rev-vdW-DF2 gives the reaction Ti(CH3CH(CH3)O)* + H* → Ti* + CH3CH(CH3)OH* on Al-terminated γ-TiAl(110) (remark: the saddle is only one stage's, and another may be higher; DFT didn't follow the whole path) a Ti-O bond length in the transition state (breaking bond) of 3.45 angstrom, a forming O-H bond distance at the TS of 0.99 angstrom, a ν_imag of the transition state (magnitude, slab frozen) of 59 cm^-1, a Q_ads^TS (Bader, net) of 0.42 e and a ΔE_ZPE‡ for the forward reaction of 0.10 eV.

rev-vdW-DF2 gives the reaction Ti(CH3CH(CH3)O)4* + H* → Ti(CH3CH(CH3)O)3* + CH3CH(CH3)OH* on Si-terminated C49-TiSi2(021) (axes a < c < b) (remark: the saddle is only one stage's, and another may be higher; a lower path, on which other bonds change too, may exist; DFT didn't follow the whole path) a Ti-O bond length in the transition state (breaking bond) of 2.19 angstrom, a forming O-H bond distance at the TS of 1.32 angstrom, a ν_imag of the transition state (magnitude, slab frozen) of 1330 cm^-1, a Q_ads^TS (Bader, net) of -0.40 e and a ΔE_ZPE‡ for the forward reaction of -0.11 eV.

rev-vdW-DF2 predicts that the reaction Ti(CH3CH(CH3)OH)(NH)* → Ti(NH)* + CH3CH(CH3)OH* on N/Ti-terminated TiN(100) has a Ti-O bond length in the transition state (breaking bond) of 3.82 angstrom, a ν_imag of the transition state (magnitude, slab frozen) of 49 cm^-1, a Q_ads^TS (Bader, net) of -0.01 e and a ΔE_ZPE‡ for the forward reaction of -0.02 eV.